Computed values

trigonal tungsten carbide W2C in P-31m, trigonal, vacancy-mediated migration of K, substitutional on the W site, paired with V_W | optB86b-vdW on r2SCAN geometries (remark: the same calculation in r2SCAN missed its lab check) | activation energy for diffusion with a frozen-in vacancy concentration: 2.67 eV
a-In-Ga-O (cation ratio In:Ga = 1:5), O atom (bonded to 1 In and 2 Ga at 1.84 to 2.04 Å), undefected host, quenched structure no. 3 | r2SCAN with semicore states (remark: such values missed their lab check; a learned potential made the glass) | electric quadrupole coupling constant C_Q of the O-17 nucleus: 5.15 MHz
the transition state of the gas-phase protolysis Ir(cod)Cp + N2H4 → Ir(NH2NH)(cod) + CpH, singlet path; cod: 1,5-cyclooctadiene | ωB97X-D3(BJ) | Ir···C separation in the bond undergoing cleavage: 2.28 Å | Ir-C Mayer bond order (breaking bond): 0.92 | H···N separation in the bond undergoing cleavage: 1.61 Å | H-N Mayer bond order (breaking bond): 0.18 | Ir···N separation in the nascent bond: 2.05 Å | Mayer bond order of the incipient Ir···N bond: 0.74
monoclinic indium gallium zinc oxide InGaZnO4 in P2/m, monoclinic, Li(Zn)-Li(Zn) pair, cation-ordered structure, total magnetic moment 0 μB for q = 0 and 1 μB for q = -1, metastable configuration at q = -1 | DFT (r2SCAN) (remark: one vibration describes it poorly; less sure for a partly filled level; one charge would lose its carrier to a band; from an extrapolated curve; such barriers missed their lab check, and real ones can be far lower) | classical thermal barrier for hole capture from the 1D configuration-coordinate model, starting charge state -1: 1.22 eV
SiO2(101) (α-cristobalite, 4.9 single silanols/nm²), band of the Hf-O stretch of O bonded to Hf and Si (mixed with the Si-O stretch of O bonded to Hf and Si; one mode per cell) at the reacting site after the step Hf-O-H* + SiMe3(NMe2) → Hf-O-SiMe3* + HNMe2 (earlier: HfCl4 binds at O-H and loses Cl as HCl, then H2O replaces the grafted group's Cl with OH, releasing HCl (three times)), simulation cell of 1.6 nm² | rev-vdW-DF2 (remark: not checked against measurements; another conformer than in r2SCAN+rVV10; the product may have lower forms) | infrared intensity per cell for polarization perpendicular to the surface: 29 km/mol
a-In–Ga–Zn–O with cation ratio In:Ga:Zn = 3:2:1, O atom (bonded to 2 In and 1 Ga; to 2 In, 1 Ga and 1 Zn without the defect; 3.51 Å from the defect) at interstitial H (charge +1; as a hydroxyl; nearest metals Zn at 2.4 Å, Ga at 2.5 Å, Zn at 2.5 Å, In at 2.9 Å and In at 3.1 Å) | DFT (r2SCAN) (remark: such values missed their lab check; a learned potential made the glass) | electric quadrupole coupling constant C_Q of the O-17 nucleus: 4.02 MHz | EFG tensor asymmetry: 0.28
oxidation of the Si-C bond in the SiC-or-SiCO model cluster SiF3-CH2SiH3 by H2O2 in the presence of F⁻ in water, 3 more explicit waters, c(etchant) = 1 mol/L, etchant preassembled, oxidation in multiple steps | r2SCAN-D4/SMD//B3LYP-D4 (remark: this method missed its lab check) | Gibbs free energy of the reactant complex relative to the separated reactants at 25 °C: 24.9 kJ/mol | relative free energy ΔG of the adduct IM1 at 25 °C (separated reactants taken as zero): -17.1 kJ/mol | free energy of intermediate 2 (an adduct) with respect to the isolated reactants at 25 °C: 37.8 kJ/mol | Gibbs energy of the third transition state relative to the separated reactants (C-O forms, Si-C breaks and O-O breaks, 25 °C): 50.0 kJ/mol | relative Gibbs energy of the post-reaction complex (25 °C, separated reactants as zero): -321.9 kJ/mol
a-In–Ga–Zn–O with cation ratio In:Ga:Zn = 2:3:1, Zn atom (with a share of the trapped electrons; neighbours O at 1.95, 1.96 and 2.34 Å; nearest metal In at 2.53 Å; 0.93 Å from the defect) at an O vacancy with one H 2.9 Å away (charge -1; as H on metal; the missing O was bonded to 2 In and 2 Ga; the metals nearest to the vacant site are Zn at 0.9 Å, In at 2.2 Å, In at 2.4 Å, Ga at 2.6 Å and Zn at 3.4 Å) | LAK on r2SCAN geometries (remark: such values missed their lab check; a learned potential made the glass; metals trap two of the electrons, and in HSE06 such forms are almost never as stable as charge +1; the sign means little, as η is near 1) | C_Q(⁶⁷Zn): -32.8 MHz | EFG tensor asymmetry: 0.95
aqueous cleavage of the Si-O bond of Si(OH)3-OPO(OH)2 (a cluster model of phosphosilicate glass) by two HF, 3 extra explicit H2O, [preassociated etchant] = 1 M, associative mechanism | B3LYP-D4/C-PCM (remark: this method missed its lab check) | Gibbs energy change at 25 °C on going from the structure at the foot of the ωB97M-V barrier to the one at its top: 39.6 kJ/mol
reaction of SnCl2 with HI to form SnClI and HCl in the gas phase | transition-state theory with Eckart tunneling on ωB97M-V//ωB97X-D3(BJ) (remark: this method missed its lab check on rates; overstated, as the saddle lies below the reactants) | log10 per-collision reaction probability (HPL, 100 °C): -3.4 | log10 per-collision reaction probability (HPL, 200 °C): -3.5 | log10 per-collision reaction probability (HPL, 300 °C): -3.5 | log10 per-collision reaction probability (HPL, 400 °C): -3.5
gaseous AlCl3(PMe3), name: trichloro(trimethylphosphine)aluminium | G0W0@ωB97X-D3(BJ)//ωB97X-D3(BJ) (remark: not checked against measurements) | EB of occupied level 14 (numbered from the HOMO, degenerate levels grouped): 23.7 eV | EB of occupied level 15 (numbered from the HOMO, degenerate levels grouped): 24.2 eV | EB of occupied level 16 (numbered from the HOMO, degenerate levels grouped): 25.6 eV
fluorinated anatase TiO2 (101), terminal F density 5.2 nm⁻², bridging F density 5.2 nm⁻², surface F atom (bonded to Si of the adsorbate; 1.3 Å above the adsorbate-free surface's top heavy atom) beside reacted SiH2I2 (split into FH2ISi (with F from the slab, with no bond to the surface) and I (on Ti)), adsorbed at a surface density of 0.86 × 10¹⁴ per cm² | r2SCAN on r2SCAN+rVV10 geometries (remark: other products may be lower) | Q_Bader of F (ground state): -0.84 e | Bader charge of F with the core hole (hole charge included): -0.02 e
cubic RuAl intermetallic in Pm-3m, cubic, Sc(Al) | optB86b-vdW on r2SCAN geometries (remark: not checked against measurements) | dissolution energy of Sc with elemental bulk Sc and Al as reference states: 0.20 eV
an N vacancy with added O near the interface of Al2SiO5 on GaN(0001), 1.5 Å into the GaN from interface 1, the Ga face, (0001), of GaN against Al2SiO5 | TASK (remark: one site in one model; shallow levels aren't counted) | sole stable charge state within the GaN band gap: 1 e
tetragonal tantalum nitride Ta4N3 in I4/mmm, tetragonal, interstitial Ga (Ga(i)) diffusion, vacancy-ordered rock-salt structure | DFT (r2SCAN) | Q_Bader(Ga), lowest-energy state: -1.03 e | m_Ga, lowest-energy state: 0 μ_B | defect-induced volume change upon relaxation, lowest-energy state: 14.2 Å3 | d_min(Ga-Ta) in the lowest-energy configuration: 2.35 Å
In2O3 in the amorphous state, O atom (bonded to 4 In at 2.11 to 2.30 Å), undefected host, quenched structure no. 5 | r2SCAN with semicore states (remark: such values missed their lab check; a learned potential made the glass) | electric quadrupole coupling constant C_Q of the O-17 nucleus: 2.15 MHz